Calculated properties

At the r2SCAN level, a (110)-oriented surface of NiSbAs (space group Pmn2₁, No. 31) (film thickness 8.9 Å) shows an E_surf of 0.64 J/m².
At the WC level, the (100) surface of Pb4CdS3Se2 (space group I4mm) (6.3 Å film) (remark: doubtful: it includes the strain energy of another functional's geometry) shows an E_surf of 0.57 J/m².
According to MACE-MPA-0 (machine-learned potential), a (100)-oriented surface of Sc-Ru-Co compound Sc₄RuCo (space group I422, No. 97) (film thickness 15.6 Å) has an E_surf of 1.13 J/m².
According to rigid-ion Morse (force field), a (100)-oriented surface of Li₂MgTiO₄ (lithium magnesium titanium oxide) (space group I-4m2, No. 119) (film thickness 10.1 Å) has an E_surf of 1.02 J/m².
According to HSE06, a (100)-oriented surface of Ni₂HfGe₂ (nickel hafnium germanide) (space group P4/nmm, No. 129) (film thickness 3.8 Å) (remark: doubtful: it includes the strain energy of another functional's geometry) has an E_surf of 1.49 J/m².
At the EAM (force field) level, the (001) surface of Ta3Al (space group Cmcm) (4.7 Å film) shows an E_surf of 1.54 J/m².
At the HISS level, a (001)-oriented surface of MgNb₂S₄ (magnesium niobium sulfide) (space group Pnnm, No. 58) (film thickness 5.0 Å) (remark: doubtful: it includes the strain energy of another functional's geometry) shows an E_surf of 1.38 J/m².
At the MACE-MPA-0 (machine-learned potential) level, a (11-20)-oriented surface of Y₂C (yttrium carbide) (space group P-3m1, No. 164) (film thickness 3.5 Å) shows an E_surf of 0.78 J/m².